First-principles data

| compound | symmetry | case | theory | result |
|---|---|---|---|---|
| LaLuO3 | P-6m2 | - | r2SCAN+D3(BJ) | minimum optical phonon frequency ω_min at the Γ point (imaginary modes negative) 82.99 cm-1; mean electronic dielectric constant ε_∞ 3.446; n_∞ (orientational average) 1.856; extraordinary minus ordinary refractive index 0.242 |
| monoclinic PNO2F6 | C2/m | at 2 gigapascals | SevenNet-l3i5+D3(BJ) (machine-learned potential) | minimum optical phonon frequency ω_min at the Γ point (imaginary modes negative) 21.06 cm-1 |
| monoclinic Te3SeO8 | C2 | at 2 gigapascals | HSE06 | minimum optical phonon frequency ω_min at the Γ point (imaginary modes negative) 38.60 cm-1 |
| D022 VNi3 | I4/mmm | biaxial ε_∥ = +1.5%, (001) plane | r2SCAN | minimum optical phonon frequency ω_min at the Γ point (imaginary modes negative) 207.9 cm-1 |